Simulation summary

substitutional chlorine impurity (Cl_O) in low-density (5.53 g cm⁻³) amorphous InGaZnO4, at an O site originally bonded to Ga at 1.85 Å, Zn at 1.93 Å, In at 2.14 Å / HSE (remark: a learned potential made the glass; not checked against measurements; one site in one model; the ion has left its site, so it's more like an interstitial near a neutral vacancy; includes a lasting rearrangement of the glass) / transition level below conduction band (+1/-1) -0.24 eV
diamond cubic Si, native Si interstitial neighboring a substitutional B impurity (Si_i–B_Si), charge 0, spin 1/2, about Cs symmetry, nucleus: Si with 1 B at 1.98 Å and 3 Si at 2.36 to 2.53 Å, part of the defect, 1.98 Å from the atom with the most spin / PBEsol on HSE06 geometries (remark: this charge is never the stable one; the isotropic part lacks core polarization) / isotropic ²⁹Si hyperfine coupling a -22.0 MHz / axial ²⁹Si hyperfine coupling b (A∥ = a + 2b) -7.64 MHz
clean (0001) surface of ruthenium, bis(cyclopentadienyl)ruthenium adsorbed on a full inhibitor layer of acetic acid (bound by AcOH → C2H3O2* + ½ H2; 7.6 per nm²), 1.57 nm² cell, gas at 10 Pa / transition-state theory on r2SCAN+rVV10 (remark: not checked against measurements; with estimated vibrations) / log10 of the equilibrium fractional coverage by the intact molecule, ignoring reactions (250 °C) -9.5
methylated a-SiO2 slab modeling SiOCH, bearing 2.8 Si-CH3 groups and 1.4 OH groups per nm², reaction [C4H9O3P]H* + HfCl4 → [C4H9O3P]HfCl3* + HCl at a full inhibitor layer of butylphosphonic acid (bound by BuPO3H2 + OH* → PC4H10O3* + H2O; 0.7 per nm²), 1.45 nm² cell / rev-vdW-DF2//r2SCAN+rVV10 (remark: not checked against measurements; a chelated product may be lower; one patch of a glass that a learned potential made; the slab may have a lower form) / reaction energy (from the separated reactants to the separated products) -0.26 eV
monoclinic HfO2 in P21/c, #14, O vacancy, fourfold O site, neutral, 1e20 defects/cm³, 300 K, relaxation-time approximation / r2SCAN + T-matrix and Boltzmann transport (remark: this method missed its lab check; the host's anharmonic force constants fit less well than usual; a lower structure may have been missed; this charge state may not be the stable one) / phonon frequency (below which 50% of the heat is carried) 2.3 THz / phonon mean free path (below which 50% of the heat is carried) 40 nm
amorphous InGaZnO_x (In/Ga/Zn molar ratio 1/2/1), Ga atom (bonded to 4 O; 3.86 Å from the defect) at interstitial H (charge -1; as a hydroxyl; nearest metals Ga at 2.4 Å, In at 2.5 Å, Ga at 3.0 Å, In at 3.3 Å and Ga at 3.3 Å) / r²SCAN (remark: such values missed their lab check; a learned potential made the glass; metals trap two of the electrons, and in HSE06 such forms are almost never as stable as charge +1; includes a lasting rearrangement of the glass) / quadrupole coupling C_Q of ⁷¹Ga 18.8 MHz / field-gradient asymmetry η 0.45